At the r²SCAN level, Li₃Ba₂TaN₄ (space group #15) shows a highest lattice vibrational frequency of 843 cm^-1, a frequency of the highest longitudinal optical (LO) mode at the Γ point of 839 cm^-1, an average phonon frequency of 321 cm^-1, a Debye temperature from the first moment of the phonon density of states of 616 K, a largest frequency gap in the phonon band structure of 100 cm^-1 and a zero-point vibrational energy of 59.7 meV/atom.

According to r²SCAN, Sr3NbO6 (space group P21/c) (remark: has imaginary modes; may be too low, without LO-TO splitting) has a highest lattice vibrational frequency of 715 cm^-1.